Simulation summary

| Crystal | Symmetry | System | Functional | Remark | Result |
|---|---|---|---|---|---|
| GaSF | - | neutral V_Ga defect in a sheet, 48-atom cell | DFT-HSE06 | - | thickness between the outermost atoms 2.963 Å; average outward displacement of the defect's nearest neighbors -1.960 Å; max. displacement of host atoms 1.960 Å |
| Sc3Zr5N8 | R-3m, rhombohedral | - | DFT-r2SCAN | - | density of states within about 0.4 eV of the Fermi energy 0.265 states/eV per atom |
| VRuRhZn(110) surface | F-43m, cubic | 8.4 Å film | DFT-r2SCAN | - | E_vac − EF 4.75 eV |
| ordered Ga0.5Al0.5Sb(100) surface | Pmn21, orthorhombic | 13.0 Å film | rev-vdW-DF2 | - | ionization potential (IP) 4.91 eV |
| Cd2Zn4SSe5 | Cm | Al substituting for Zn (site 4 of 4), 1 in 12 | WC | doubtful: it includes the strain energy of another functional's geometry | energy of substitution 0.71 eV |
| Bi4Si3O12 | I-43d | Re substituting for Bi, 1 in 8 | DFT-PBEsol | - | total magnetic moment per cell 2 μB |
| Co2NiSi3 | - | film with its surfaces parallel to the (11-20) planes, about 8 Å thick ({110} on the underlying cubic axes) | HSE03+SOC | - | density of states within about 0.2 eV of the Fermi energy 0.435 states/eV per atom |
| VW2Si6 | C222 | - | optB88-vdW | doubtful: it includes the strain energy of another functional's geometry | formation enthalpy -0.13 eV per atom |
| ScPt2Si2 | P4/nmm | (100) surface, 11.6 Å film | DFT-PBEsol | - | density of states within about 0.2 eV of the Fermi energy 0.498 states/eV per atom |
| K3AlO3 | C2/m, monoclinic | neutral V_Al defect, 28-atom cell | DFT-HSE06 | - | theoretical widest gap in the density of states around EF 1.834 eV; theoretical occupied-unoccupied gap 1.703 eV; total magnetic moment per cell 3 μB; max. atomic spin moment ms 0.923 μB |
| SrSnF6 | Fm-3m | In substituting for Sn, 1 in 4 | DFT-PBEsol | - | total magnetic moment per cell 1 μB; max. atomic spin moment ms 0.135 μB |
| Ni3Fe(11-20) surface | R-3m, rhombohedral | 3.7 Å film | PBEsol+DMFT | - | long-time d-shell moment in the paramagnet (maximum over sites) 2.744 μB; maximum instantaneous local moment of a d shell 2.898 μB |
| NaHgPS4(100) surface | I-4, tetragonal | 6.3 Å film | DFT-HSE06 | - | ionization potential (IP) 6.38 eV |
| Zr3GeO8 | Fmm2, orthorhombic | - | DFT-r2SCAN | - | theoretical widest gap in the density of states around EF 4.579 eV; theoretical occupied-unoccupied gap 4.579 eV |
| TiRhGe | - | film with its surfaces parallel to the (11-20) planes, about 9 Å thick (on the ordered crystal's own axes), with Cu for the outermost Rh | DFT-r2SCAN | - | E_vac − EF 4.38 eV |
| Rb2LiRhBr6(10-10) surface | P-3m1, trigonal | 18.9 Å film | DFT-HSE06 | - | theoretical direct gap Eg,dir 3.085 eV |
| K2IrCl2Br4(110) surface | C2/m, monoclinic | 11.5 Å film | MGGAC | - | magnetic moment per atom 0.11 μ_B/atom |
| HfFeNiSi2 | I-4m2, tetragonal | - | DFT-r2SCAN | - | unit-cell edge length a 3.712 Å; lattice constant c 9.624 Å |
| MnFe8 | I4/mmm, tetragonal | - | PET-OMat-S (machine-learned potential) | without LO-TO splitting | highest phonon wavenumber at q = 0 (without LO–TO splitting) 289 1/cm |
| Mg5RhAg | P4/mmm, tetragonal | Ru_Rh defect, 1 in 4 | r²SCAN+rVV10 | - | density of states within about 0.4 eV of the Fermi energy 0.378 states/eV per atom |
| LiYS2 | I41/amd | - | MACE-MPA-0 (machine-learned potential) | - | formation enthalpy -1.85 eV per atom |
| SrCaMg2Zn2Ge4 | C222 | - | DFT-r2SCAN | doubtful: it includes the strain energy of another functional's geometry | formation enthalpy -0.45 eV per atom |
| La4BBrCl4 | C2/m, monoclinic | - | DFT-HSE06 | - | theoretical VBM–CBM gap 0.00 eV |
| Ti2GaN | P63/mmc, hexagonal | - | N12 | - | density of states within about 0.4 eV of the Fermi energy 0.450 states/eV per atom |